With the study of doping limits (r2SCAN+rVV10, against HSE06's band edges), we obtain for rhombohedral Ge₃As₂Se₆ in R3̄m, rhombohedral a n-type doping limit below the conduction-band bottom of 1.12 eV and a p-type doping limit above the valence-band top of -0.08 eV.
Calculations on KGe2N3 in Cmc21 with the study of doping limits (r2SCAN, against HSE06's band edges) yield a n-type doping limit below the conduction-band bottom of 0.15 eV, a p-type doping limit above the valence-band top of 0.72 eV and a lower doping limit of 0.15 eV.